DFT results

[HSE06] Au2SnSb in R-3m, #166, (11-20)-plane biaxial strain: +1.5%: minimum optical phonon frequency ω_min at the Γ point (imaginary modes negative) = 65.50 cm^-1
[PBEsol] AgGaSe2O8 in C2/m, #12, -3% biaxial strain parallel to (001), zero out-of-plane strain: minimum optical phonon frequency ω_min at the Γ point (imaginary modes negative) = 32.55 cm^-1
[PBEsol] calcium dioxide in Pna2_1, #33, (001)-plane biaxial strain: -1%: minimum optical phonon frequency ω_min at the Γ point (imaginary modes negative) = 133.1 cm^-1, average ε∞ = 3.529, mean long-wavelength refractive index = 1.879; vs experiment: unstrained CaO2 (tetragonal, I4/mmm): refractive index = 1.895 (at 589 nm)
[HSE06] Nb3Mo in Immm: minimum optical phonon frequency ω_min at the Γ point (imaginary modes negative) = 169.5 cm^-1